{"compound": "Y2Si3", "space_group": "Imm2, No. 44", "method": "optB88-vdW", "theoretical bandgap [eV]": 0.00}
{"compound": "LaHBrI", "space_group": "R3m, No. 160", "system": "at the lattice parameters of LaFBrI", "method": "HSE06+D3", "theoretical bandgap [eV]": 4.39}
{"compound": "GaBiSbInO6", "space_group": "R3, No. 146", "system": "P = 2 GPa", "method": "evGW@r²SCAN", "theoretical bandgap [eV]": 4.55}
{"compound": "Co5Mg", "space_group": "P-62m, No. 189", "system": "at the lattice parameters of MgRh5", "method": "HSEsol", "theoretical bandgap [eV]": 0.00}